DFT results

Within r2SCAN-D4//ωB97X-D3(BJ), the gas-phase ion-pair formation e⁻ + Co(CO)(NO)(py) → Co(NO)(py)⁻ (rearranged) + CO⁺ + e⁻ (py: pyridine) (remark: not checked against measurements) is found to have a thermochemical threshold Eth(0 K) of 14.62 eV.